Simulation summary

| Compound | Space group | System | Method | Remark | Surface energy [J/m²] |
|---|---|---|---|---|---|
| Mn2AlSi | I4/mmm | (100) surface, 3.7 Å film | HISS | doubtful: it includes the strain energy of another functional's geometry | 0.7 |
| Sr2AgAl (010) | P21/m, monoclinic | 11.6 Å film | vdW-DF3-opt2 | doubtful: it includes the strain energy of another functional's geometry | 0.7 |